- rhombohedral chromium carbide Cr3C2 [R-3c, no. 167], W-for-Cr substitution, 1 in 24: DFT-r2SCAN lattice parameter along the a axis 4.886 angstrom, unit cell dimension c 13.66 angstrom, average distance from the dopant site to its 4 nearest neighbors 2.089 angstrom, per-atom volume change ΔV/V_0 1.222 %